Simulation summary

| Formula | System | Functional | Remark | Energy barrier with respect to the adsorbed state [eV] |
|---|---|---|---|---|
| NH-functionalized TiN(111) with all sites of the next N plane taken by NH | reaction N-H* + MoOCl4 → N-MoCl4(OH)*, 0.93 nm² cell | r2SCAN+rVV10 | this method missed its lab check on barriers; crowded by its periodic images; the adsorbed molecule is an ion | 1.29 |
| hydroxylated monoclinic HfO2(-111), with 2.3 terminal OH and 2.3 bridging OH per nm² | reaction O-H* + Ru(tmm)(CO)3 → O-Ru(CO)3(tmm·H)* (Ru(tmm)(CO)3 = tricarbonyl(trimethylenemethane)ruthenium), 1.31 nm² cell | r2SCAN+rVV10 | this method missed its lab check on barriers; a lower path may exist; the adsorbed and transition states count from slightly different forms of the surface; the reference surface relaxed to a lower form; the surface rearranged as it relaxed | 1.31 |